Computed values

| Formula | Space group | Case | Functional | Remark | Energy of formation [eV] |
|---|---|---|---|---|---|
| AlIn6P5Sb2 | P1 | neutral phosphorus interstitial, relative to the pure elements, supercell of 28 atoms | SevenNet-0 (machine-learned potential) | - | 1.50 |
| MgPb2S2Se | P3m1 | neutral S vacancy (next to 3 Mg and 3 Pb), 24-atom cell, from the pure elements | r²SCAN+rVV10 | - | 3.17 |
| Zn4Cu7Ni | P-1 | neutral zinc vacancy defect (site 2 of 2), relative to the pure elements, supercell of 24 atoms | r²SCAN+rVV10 | - | 1.37 |
| Zn2MgSe3 | I-4m2 | neutral selenium vacancy defect (next to 4 Zn), relative to the pure elements, supercell of 30 atoms | GGA-PBEsol | - | 3.64 |
| TaW3S8 | Imm2 | neutral W vacancy (site 1 of 2), 24-atom cell, from the pure elements | r²SCAN | doubtful: it includes the strain energy of another functional's geometry | 6.10 |
| Al6Cu2CoIr | P3m1 | neutral cobalt-on-aluminum antisite (next to 6 Al, 3 Co and 3 Cu), relative to the pure elements, supercell of 40 atoms | r²SCAN | - | 1.49 |
| Ba6PdAg5 | C2/m | neutral Pd-on-Ag antisite (next to 8 Ba), 36-atom cell, from the pure elements | GGA-PBEsol | - | -0.58 |
| LaSnBi2 | P4/mmm | neutral He interstitial, 32-atom cell, from the pure elements | r²SCAN | - | 1.35 |
| SnPbSeTe | Pmm2 | neutral tin vacancy defect (next to 4 Se and 2 Te), relative to the pure elements, supercell of 32 atoms | HSE | doubtful: it includes the strain energy of another functional's geometry | 1.16 |
| InRh3Mg2 | Cmmm | neutral indium vacancy defect, relative to the pure elements, supercell of 54 atoms | PET-MAD-S 1.6 (machine-learned potential) | - | 3.75 |
| CuCo2Te4 | I41/amd | neutral Cu interstitial, 28-atom cell, from the pure elements | r²SCAN-L | doubtful: it includes the strain energy of another functional's geometry | 0.94 |
| TiCrIr6 | P-6m2 | neutral Cr-on-Ir antisite (site 1 of 2), 24-atom cell, from the pure elements | r²SCAN+rVV10 | doubtful: it includes the strain energy of another functional's geometry | 0.31 |
| Sn4Cu2ZrHf | P4mm | neutral zirconium-on-copper antisite, relative to the pure elements, supercell of 32 atoms | HSE | doubtful: it includes the strain energy of another functional's geometry | 0.84 |
| AlAuSc | P-62c | neutral aluminum-on-scandium antisite, relative to the pure elements, supercell of 36 atoms | GGA-PBEsol | - | 1.35 |
| Ba3Pt7Sn2 | C2/m | neutral C interstitial, 36-atom cell, from the pure elements | HSE | doubtful: it includes the strain energy of another functional's geometry | 1.77 |
| In4Ir2Y5 | Pbam | neutral indium vacancy defect (13-fold site), relative to the pure elements, supercell of 44 atoms | r²SCAN | - | 2.29 |
| NiRhTi2Sb2 | R3m | neutral titanium vacancy defect (10-fold site), relative to the pure elements, supercell of 24 atoms | SevenNet-0 (machine-learned potential) | - | 1.21 |
| RhIr7 | Fm-3m | neutral iridium vacancy defect (next to 12 Ir), in the rhodium-rich limit, using a cell of 32 atoms | r²SCAN | doubtful | 1.81 |
| Al3InN4 | Amm2 | neutral aluminum vacancy defect (site 1 of 2), relative to the pure elements, supercell of 32 atoms | GGA-PBEsol | doubtful | 9.13 |
| V3O7 | Pmmn | neutral V vacancy (8-fold site), 40-atom cell, O-rich | HSE06+D3(BJ) | doubtful: it includes the strain energy of another functional's geometry | 2.40 |
| Ti2ScBa3O9 | P-3m1 | neutral scandium-on-titanium antisite, relative to the pure elements, supercell of 30 atoms | r²SCAN | doubtful: it includes the strain energy of another functional's geometry | 2.05 |
| InZr4C2Se | P-6m2 | neutral zirconium vacancy defect (site 1 of 2), relative to the pure elements, supercell of 32 atoms | r²SCAN | - | 4.54 |
| Pt3TeS3Se2 | P3m1 | neutral fluorine at an interstitial site, relative to the pure elements, supercell of 36 atoms | r²SCAN+rVV10 | - | -1.51 |
| Cu4KS3 | P4/mmm | neutral sulfur interstitial, relative to the pure elements, supercell of 32 atoms | r²SCAN+D3(BJ) | doubtful: it includes the strain energy of another functional's geometry | 1.53 |